Calculated properties

LiScNiSi (F-43m), neutral Ni vacancy, 32-atom cell, from the pure elements by PET-OMat-S (machine-learned potential) => formation energy 1.94 eV
Mn2Cl2BrI (Cm), neutral Mn self-interstitial, 24-atom host supercell, chemical potentials taken from the elemental phases by SOGGA (remark: doubtful: it includes the strain energy of another functional's geometry) => formation energy 2.84 eV
Ba2Au5Ag5 (Pmmm), neutral Ba monovacancy (next to 12 Ag and 6 Au), 24-atom host supercell, chemical potentials taken from the elemental phases by MACE-MPA-0 (machine-learned potential) => formation energy 2.77 eV
Zr2Ta2AlC3 (P3m1), neutral Ta on the Zr site (site 2 of 4), 48-atom host supercell, chemical potentials taken from the elemental phases by r2SCAN+SOC => formation energy 0.22 eV
NiTa2S6, neutral S monovacancy (next to 1 Ni and 2 Ta) in a sheet, 27-atom host supercell, chemical potentials taken from the elemental phases by HSE06 (remark: doubtful: it includes the strain energy of another functional's geometry) => formation energy 2.67 eV
Hf2CN (R3m), neutral C interstitial, 28-atom cell, from the pure elements by PBEsol => formation energy 1.21 eV
TaW3Se6Te2 (P-6m2), neutral Te monovacancy, 36-atom host supercell, chemical potentials taken from the elemental phases by rVV10 => formation energy 2.08 eV
LaNi6Si4 (P-6m2), neutral Ni monovacancy (12-fold site), 33-atom host supercell, chemical potentials taken from the elemental phases by r2SCAN+rVV10 => formation energy 1.55 eV
RhPt5Zn6 (P2/m), neutral Zn vacancy (next to 6 Pt, 2 Rh and 4 Zn), 24-atom cell, from the pure elements by r²SCAN => formation energy 2.21 eV
K2YBiS4 (P2/m), neutral Y vacancy, 32-atom cell, from the pure elements by HSE06 (remark: doubtful: it includes the strain energy of another functional's geometry) => formation energy 10.74 eV
Ta2MoSi2C5 (P3m1), neutral Si monovacancy (site 2 of 2), 40-atom host supercell, chemical potentials taken from the elemental phases by WC (remark: doubtful: it includes the strain energy of another functional's geometry) => formation energy 4.65 eV
InGa5PAs5 (Pm), neutral Ga monovacancy (site 3 of 5), 24-atom host supercell, chemical potentials taken from the elemental phases by SevenNet-0 (machine-learned potential) => formation energy 2.19 eV